{"formula": "tetragonal NbCoIrSi2", "sg": "No. 119", "xc": "HSE06", "remark": "doubtful: the cells may be in different spin or electronic states, so their differences needn't come from the stated change", "average DOS within approximately ±0.2 eV of the Fermi level [states/eV per atom]": 0.309}
{"formula": "PtCd3", "sg": "Pmmm", "case": "on the lattice of PtAu3", "xc": "PBEsol", "average DOS within approximately ±0.2 eV of the Fermi level [states/eV per atom]": 0.274, "mean carrier speed at the Fermi energy [10⁵ m/s]": 10.63, "orientationally averaged unscreened plasma frequency [eV]": 7.724, "⟨ρλ⟩ (orientational average) [10⁻¹⁶ Ω m²]": 10.20}